First-principles data

## Nb-Al-Pt compound Nb2Al3Pt3 [No. 47], 1 + 1 superlattice
HSE06 hybrid DFT results
formation energy: -0.7 eV/atom

## iron tungsten phosphide (FeWP2) [No. 194]
r2SCAN meta-GGA results
calculated band gap: 0.0 eV

## calcium indium sulfide (Ca2In2S5), 2D form
HSE06+D3 results
electron affinity: 4.3 eV

## Ir-Sn compound IrSn4 [No. 68]
WC results
remark: doubtful: it includes the strain energy of another functional's geometry
formation energy: -0.2 eV/atom

## Co-Cu-Au-Ni compound CoCuAuNi2 [No. 99], 1 + 1 superlattice
r2SCAN meta-GGA results
net magnetic moment: 0.6 μB/atom

## TaNb5 [P-3m1]
GGA-PBEsol results
volume: 18 Å³/atom

## Co-Pd-Mn-Ni compound CoPdMnNi [No. 166], 4 + 4 superlattice
r2SCAN meta-GGA results
remark: doubtful
volume: 13 Å³/atom

## Ti-Mo-Cu compound TiMoCu [No. 129]
r2SCAN+SOC results
volume: 14 Å³/atom